First-principles data

r2SCAN predicts that sulvanite-type copper vanadium telluride in P4̄3m, No. 215 has a B0 of 33 GPa.